DFT results

the reaction CH3CH(CH3)OH* → CH3C(CH3)OH* + H* on Ru(0001) precovered with 1.3 hfac per nm² (1.59 nm² cell, hfac: hexafluoroacetylacetonate) was studied in rev-vdW-DF2 (remark: this method missed its lab check on clean surfaces' barriers), where its reaction barrier measured from the adsorbed reactant equals 0.92 eV. the reaction Mo(PhEt)2* → Mo(cyclo[C(CHCH3)CHCHCHCHCH])(PhEt)* + H* on Mo(321) precovered with 9.0 NH per nm² (1.67 nm² cell, PhEt: ethylbenzene) was studied in RPBE//rev-vdW-DF2 (remark: the layer rearranges into a higher form than its reference, and a lower one may exist; the search may have missed a lower arrangement of the layer; the reactant is unbound in this method, so this means little), where its reaction barrier measured from the adsorbed reactant equals 4.12 eV. Within r²SCAN+rVV10//rev-vdW-DF2, conversion of the ring species cyclo[C(CHCH₂)CHCHCHCH]* to cyclo[C(CHCH)CHCHCHCH]* with release of H* onto Rh(100) (remark: the same calculation in rev-vdW-DF2 missed its lab check) is found to have a reaction barrier measured from the adsorbed reactant of 0.47 eV. Within RPBE//rev-vdW-DF2, the reaction Ir(hfac)(CO)* → Ir(hfac)* + CO* on Ir(100) (hfac: hexafluoroacetylacetonate) (remark: a bond is so stretched that an adsorbate may be little more than its pieces; the barrier may be far too high, as the path may not begin at the reactant's lowest pose) is found to have a reaction barrier measured from the adsorbed reactant of 0.43 eV. Within r²SCAN+rVV10//rev-vdW-DF2, Al(CH₃)₂Cl_ads → Al(CH₃)Cl_ads + CH₃_ads on CuAl₂(001) (θ phase, Al termination, 6.8 preadsorbed I/nm²) (1.46 nm² surface supercell) (remark: the same calculation in rev-vdW-DF2 missed its lab check on clean surfaces' barriers; the saddle has no imaginary mode on a rigid slab; the surface itself rearranges; the layer rearranges into a higher form than its reference, and a lower one may exist) is found to have a reaction barrier measured from the adsorbed reactant of 1.34 eV and an ETS − E(gas-phase reactant) of 0.69 eV. Within RPBE//rev-vdW-DF2, the reaction Co(CO)3(NO)* → Co(CO)3* + NO* on Si-terminated CoSi2(111) precovered with 3.6 CO per nm² (1.12 nm² cell) (remark: the path may rise further; only an estimate, as no saddle converged; the reactant is unbound in this method, so this means little) is found to have a reaction barrier measured from the adsorbed reactant of 0.66 eV. Within rev-vdW-DF2, the reaction MoH2Cp2* → MoH2(cyclo[CCHCHCHCH])(Cp)* + H* on Si-terminated tetragonal MoSi2(112) precovered with 6.1 Cl per nm² (1.65 nm² surface supercell) (remark: this method missed its lab check on clean surfaces' barriers; the surface itself rearranges; includes a transfer of charge that depends on the cell, and is probably overstated; the layer rearranges into a higher form than its reference, and a lower one may exist; the search may have missed a lower arrangement of the layer; may include a further rebuilding of the surface) is found to have a reaction barrier measured from the adsorbed reactant of 1.85 eV. the reaction Ru(Me-amd)2(CO)2* → Ru(CH3NC(CH3)NCH2)(Me-amd)(CO)2* + H* on Al-terminated RuAl(100) precovered with 13.6 H per nm² (1.61 nm² cell, Me-amd: N,N'-dimethylacetamidinate) was studied in r²SCAN+rVV10//rev-vdW-DF2 (remark: the same calculation in rev-vdW-DF2 missed its lab check on clean surfaces' barriers), where its reaction barrier measured from the adsorbed reactant equals 0.99 eV and its ETS − E(gas-phase reactant) equals -2.75 eV.